Simulation summary

Calculations on an In atom (with a share of the trapped electrons; neighbours O at 2.04, 2.10, 2.29 and 2.37 Å; nearest metal Ga at 2.59 Å; 1.54 Å from the defect) at an O vacancy (charge 0; the missing O was bonded to 3 In and 1 Ga; nearest metals In at 1.5 Å, Ga at 1.8 Å, In at 2.6 Å, In at 2.7 Å and Ga at 3.2 Å) in low-density amorphous InGaZnO$_{4}$ (5.53 g/cm³) with LAK on r2SCAN geometries (remark: such values missed their lab check, which had only other elements; a learned potential made the glass; includes a lasting rearrangement of the glass) yield a quadrupole coupling C_Q of ¹¹⁵In of 223 MHz and a field-gradient asymmetry η of 0.81.
Calculations on an In atom (bonded to 5 O; 3.09 Å from the defect) at interstitial H (charge +1; as a hydroxyl; nearest metals Zn at 2.4 Å, Zn at 2.4 Å, In at 2.5 Å, Zn at 2.8 Å and In at 2.9 Å) in amorphous In-Ga-Zn-O (In:Ga:Zn = 5:1:6) with r2SCAN meta-GGA (remark: such values missed their lab check, which had only other elements; a learned potential made the glass; the sign means little, as η is near 1) yield a quadrupole coupling C_Q of ¹¹⁵In of 139 MHz and a field-gradient asymmetry η of 0.96.
With r2SCAN meta-GGA, we obtain for an In atom (bonded to 4 O; to 5 O without the defect; 2.98 Å from the defect) at an O vacancy (charge 0; the missing O was bonded to 2 In, 1 Ga and 1 Zn; nearest metals Zn at 1.7 Å, Ga at 1.7 Å, In at 2.6 Å, In at 3.0 Å and In at 3.7 Å) in amorphous In-Ga-Zn-O (In:Ga:Zn = 3:2:1) (remark: such values missed their lab check, which had only other elements; a learned potential made the glass) a quadrupole coupling C_Q of ¹¹⁵In of -222 MHz and a field-gradient asymmetry η of 0.73.
With r2SCAN meta-GGA, we obtain for an In atom (bonded to 6 O at 2.10 to 2.29 Å) in amorphous In-Ga-Zn-O (In:Ga:Zn = 4:2:3) (quenched structure 1, no defects) (remark: such values missed their lab check, which had only other elements; a learned potential made the glass) a quadrupole coupling C_Q of ¹¹⁵In of -106 MHz and a field-gradient asymmetry η of 0.27.
With HSE06 on r2SCAN geometries, we obtain for an In atom (bonded to 5 O; 3.04 Å from the defect) at interstitial H (charge +1; as a hydroxyl; nearest metals Ga at 2.6 Å, In at 2.6 Å, In at 2.6 Å, In at 3.0 Å and Zn at 3.2 Å) in amorphous In-Ga-Zn-O (In:Ga:Zn = 3:1:1) (remark: such values missed their lab check, which had only other elements; a learned potential made the glass) a quadrupole coupling C_Q of ¹¹⁵In of 294 MHz.
With HSE06 on r2SCAN geometries, we obtain for an In atom (bonded to 5 O; 2.45 Å from the defect) at interstitial H (charge +1; as a hydroxyl; nearest metals In at 2.5 Å, In at 2.6 Å, In at 2.8 Å, In at 2.9 Å and In at 2.9 Å) in amorphous In-Ga-O with In:Ga = 3:1 (remark: such values missed their lab check, which had only other elements; a learned potential made the glass) a quadrupole coupling C_Q of ¹¹⁵In of -276 MHz.
With LAK on r2SCAN geometries, we obtain for an In atom (bonded to 6 O at 2.17 to 2.28 Å) in amorphous In-Ga-Zn-O (In:Ga:Zn = 3:1:2) (quenched structure 7, no defects) (remark: such values missed their lab check, which had only other elements; a learned potential made the glass) a quadrupole coupling C_Q of ¹¹⁵In of -69 MHz.
With r2SCAN meta-GGA, we obtain for an In atom (bonded to 6 O; 3.82 Å from the defect) at interstitial H (charge +1; as a hydroxyl; nearest metals In at 2.5 Å, In at 2.6 Å, In at 2.9 Å, In at 3.1 Å and In at 3.3 Å) in amorphous In2O3 (remark: such values missed their lab check, which had only other elements; a learned potential made the glass; the structure isn't a minimum in HSE06) a quadrupole coupling C_Q of ¹¹⁵In of -184 MHz and a field-gradient asymmetry η of 0.71.
With HSE06 on r2SCAN geometries, we obtain for an In atom (bonded to 5 O and 1 H; to 6 O without the defect; 2.26 Å from the defect) at an O vacancy holding two H (charge +2; as one H on metal and a hydroxyl; the missing O was bonded to 4 In; nearest metals In at 2.0 Å, In at 2.3 Å, In at 2.4 Å, In at 2.7 Å and In at 3.6 Å) in amorphous In-Ga-Zn-O (In:Ga:Zn = 2:1:1) (remark: such values missed their lab check, which had only other elements; a learned potential made the glass) a quadrupole coupling C_Q of ¹¹⁵In of 320 MHz.
With HSE06 on r2SCAN geometries, we obtain for an In atom (bonded to 6 O; 3.69 Å from the defect) at an O vacancy (charge 0; the missing O was bonded to 3 In; nearest metals In at 1.4 Å, In at 2.1 Å, In at 2.4 Å, In at 3.3 Å and In at 3.3 Å) in amorphous In-Zn-O with In:Zn = 2:1 (remark: such values missed their lab check, which had only other elements; a learned potential made the glass) a quadrupole coupling C_Q of ¹¹⁵In of -169 MHz.
With HSE06 on r2SCAN geometries, we obtain for an In atom (with a share of the trapped electrons; neighbours O at 2.16, 2.23, 2.33 and 2.55 Å; nearest metal In at 3.20 Å; 3.32 Å from the defect) at interstitial H (charge -1; as a hydroxyl; nearest metals In at 2.5 Å, In at 2.8 Å, In at 2.8 Å, Ga at 2.8 Å and Zn at 2.9 Å) in amorphous In-Ga-Zn-O (In:Ga:Zn = 10:1:1) (remark: such values missed their lab check, which had only other elements; a learned potential made the glass; it may ionize in a larger cell; metals trap two of the electrons, and in HSE06 such forms are almost never as stable as charge +1; includes a lasting rearrangement of the glass) a quadrupole coupling C_Q of ¹¹⁵In of -311 MHz and a field-gradient asymmetry η of 0.51.
Calculations on an In atom (bonded to 4 O at 2.02 to 2.13 Å) in amorphous In-Ga-Zn-O (In:Ga:Zn = 1:3:6) (quenched structure 1, no defects) with LAK on r2SCAN geometries (remark: such values missed their lab check, which had only other elements; a learned potential made the glass) yield a quadrupole coupling C_Q of ¹¹⁵In of -224 MHz.
Calculations on an In atom (bonded to 6 O at 2.12 to 2.38 Å) in amorphous In-Ga-Zn oxide (In:Ga:Zn = 5:1:3) (defect-free, quenched sample 3) with r2SCAN meta-GGA (remark: such values missed their lab check, which had only other elements; a learned potential made the glass) yield a quadrupole coupling C_Q of ¹¹⁵In of -173 MHz and a field-gradient asymmetry η of 0.52.
Calculations on an In atom (bonded to 6 O; to 5 O without the defect; 3.06 Å from the defect) at interstitial H (charge -1; as a hydroxyl; nearest metals In at 2.4 Å, Zn at 2.6 Å, In at 2.8 Å, In at 2.8 Å and In at 3.1 Å) in amorphous In-Ga-Zn-O (In:Ga:Zn = 4:1:1) with HSE06 on r2SCAN geometries (remark: such values missed their lab check, which had only other elements; a learned potential made the glass; metals trap two of the electrons, and in HSE06 such forms are almost never as stable as charge +1; includes a lasting rearrangement of the glass) yield a quadrupole coupling C_Q of ¹¹⁵In of 204 MHz.
With HSE06 on r2SCAN geometries, we obtain for an In atom (bonded to 6 O at 2.09 to 2.25 Å) in amorphous In-Ga-Zn-O (In:Ga:Zn = 2:1:3) (quenched structure 1, no defects) (remark: such values missed their lab check, which had only other elements; a learned potential made the glass) a quadrupole coupling C_Q of ¹¹⁵In of -152 MHz.
With HSE06 on r2SCAN geometries, we obtain for an In atom (bonded to 4 O; to 5 O without the defect; 3.93 Å from the defect) at an O vacancy holding one H (charge -1; as H on metal; the missing O was bonded to 1 In and 2 Ga; nearest metals Ga at 1.7 Å, In at 1.8 Å, Ga at 2.3 Å, Ga at 3.2 Å and Ga at 3.3 Å) in amorphous In-Ga-Zn-O (In:Ga:Zn = 1:4:1) (remark: such values missed their lab check, which had only other elements; a learned potential made the glass; metals trap two of the electrons, and in HSE06 such forms are almost never as stable as charge +1) a quadrupole coupling C_Q of ¹¹⁵In of 335 MHz.